Calculated properties

We ran r2SCAN+U+rVV10 on trigonal NaMnNpBr$_{6}$ (sodium manganese neptunium bromide) [P$\bar{3}$1c, No. 163] and found that its formation energy from the elements is -1.64 eV atom⁻¹. When orthorhombic Sr-Ca compound SrCa [Pmma, No. 51] is calculated with r²SCAN, the formation energy from the elements is -0.01 eV atom⁻¹.